Computed values

1. amorphous In-Ga-O with In:Ga = 2:1, In atom (bonded to 6 O; 3.98 Å from the defect) at an O vacancy (charge +2; the missing O was bonded to 3 In and 1 Ga; nearest metals Ga at 1.8 Å, In at 2.1 Å, In at 2.1 Å, In at 2.6 Å and Ga at 3.8 Å): r²SCAN (remark: such values missed their lab check, which had only other elements; a learned potential made the glass; includes a lasting rearrangement of the glass; the sign means little, as η is near 1) nuclear quadrupole interaction constant C_Q(¹¹⁵In) -270 MHz, asymmetry parameter of the nuclear quadrupole interaction 0.92
2. amorphous In-Ga-Zn oxide (In:Ga:Zn = 3:2:1), In atom (bonded to 6 O at 2.09 to 2.36 Å), defect-free, quenched sample 4: LAK on r2SCAN geometries (remark: such values missed their lab check, which had only other elements; a learned potential made the glass) nuclear quadrupole interaction constant C_Q(¹¹⁵In) 316 MHz
3. a-In2O3, In atom (bonded to 6 O at 2.06 to 2.31 Å), quenched structure 5, no defects: r2SCAN with semicore states (remark: such values missed their lab check, which had only other elements; a learned potential made the glass) nuclear quadrupole interaction constant C_Q(¹¹⁵In) 156 MHz
4. amorphous In-Zn oxide (In:Zn = 5:1), In atom (bonded to 6 O; 3.08 Å from the defect) at interstitial H (charge +1; as a hydroxyl; nearest metals In at 2.6 Å, In at 2.8 Å, In at 2.9 Å, In at 2.9 Å and In at 3.1 Å): r²SCAN (remark: such values missed their lab check, which had only other elements; a learned potential made the glass) nuclear quadrupole interaction constant C_Q(¹¹⁵In) 199 MHz, asymmetry parameter of the nuclear quadrupole interaction 0.81
5. amorphous In-Ga-Zn-O (In:Ga:Zn = 10:1:1), In atom (bonded to 6 O at 2.08 to 2.46 Å), quenched structure 7, no defects: r2SCAN with semicore states (remark: such values missed their lab check, which had only other elements; a learned potential made the glass) nuclear quadrupole interaction constant C_Q(¹¹⁵In) -248 MHz
6. amorphous In-Zn oxide (In:Zn = 2:1), In atom (bonded to 6 O; 3.86 Å from the defect) at an O vacancy (charge 0; the missing O was bonded to 1 In and 3 Zn; nearest metals Zn at 1.9 Å, In at 2.2 Å, Zn at 2.3 Å, Zn at 2.3 Å and In at 3.3 Å): HSE06 on r2SCAN geometries (remark: such values missed their lab check, which had only other elements; a learned potential made the glass; includes a lasting rearrangement of the glass) nuclear quadrupole interaction constant C_Q(¹¹⁵In) 288 MHz
7. amorphous In-Ga-Zn-O (In:Ga:Zn = 4:1:1), In atom (bonded to 6 O; 3.40 Å from the defect) at interstitial H (charge -1; as H on metal; nearest metals Ga at 1.6 Å, In at 2.0 Å, In at 3.1 Å, In at 3.3 Å and In at 3.4 Å): r²SCAN (remark: such values missed their lab check, which had only other elements; a learned potential made the glass; usually not the lowest form at this charge; includes a lasting rearrangement of the glass) nuclear quadrupole interaction constant C_Q(¹¹⁵In) -338 MHz, asymmetry parameter of the nuclear quadrupole interaction 0.47
8. amorphous In-Ga-Zn-O (In:Ga:Zn = 2:1:3), In atom (bonded to 6 O; 2.65 Å from the defect) at interstitial H (charge +1; as a hydroxyl; nearest metals Zn at 2.3 Å, Ga at 2.5 Å, Ga at 2.6 Å, In at 2.6 Å and In at 2.9 Å): HSE06 on r2SCAN geometries (remark: such values missed their lab check, which had only other elements; a learned potential made the glass) nuclear quadrupole interaction constant C_Q(¹¹⁵In) 224 MHz
9. amorphous In-Ga-O with In:Ga = 3:1, In atom (bonded to 6 O; 2.54 Å from the defect) at interstitial H (charge +1; as a hydroxyl; nearest metals In at 2.5 Å, In at 2.7 Å, In at 2.9 Å, In at 3.0 Å and In at 3.1 Å): LAK on r2SCAN geometries (remark: such values missed their lab check, which had only other elements; a learned potential made the glass) nuclear quadrupole interaction constant C_Q(¹¹⁵In) -137 MHz